DFT results

Formula & Case & Functional & Remark & Result \\
\hline
GaAs (gallium arsenide) & C-Ga pair (C_{As}–Ga_{As}), charge 0, spin 1/2, about Cs symmetry, nucleus: As with 4 Ga at 2.45 to 2.47 Å, 4.02 Å from the atom with the most spin, mean of 2 alike & hybrid DFT (HSE06) & probably depends on the cell's size; the sign means little, as η is near 1 & quadrupole coupling eQVzz/h of ⁷⁵As 18.9 MHz; field-gradient asymmetry η 0.92 \\
4H-silicon carbide & As-Mg pair (As_{Si}–Mg_{Si}), 4H polytype, charge 0, spin 1/2, on the quasi-cubic site of Si and the quasi-cubic site of Si, about C1 symmetry, nucleus: As with 4 C at 1.86 to 1.93 Å, part of the defect, 5.01 Å from the atom with the most spin & hybrid DFT (HSE06) & - & quadrupole coupling eQVzz/h of ⁷⁵As -40.7 MHz; field-gradient asymmetry η 0.46; net spin on the atom (in its Voronoi cell) 0.002 electrons; net p spin on the atom (in its PAW sphere) 0.001 electrons; net d spin on the atom (in its PAW sphere) 0.001 electrons \\